Computed values

Crystal; Space group; System; Functional; Volume [Å³ per atom]
CaRhGa3; I4mm; -; PET-OMAD-S (machine-learned potential); 19
In7N3As3Sb; Imm2, no. 44; -0.8% axial strain in the [001] direction; PET-OMAD-S (machine-learned potential); 23
MgSc2Sn; P4/mmm, no. 123; -; PBEsol; 22
Pt2PdCu3; P4/mmm; -; MACE-MPA-0 (machine-learned potential); 14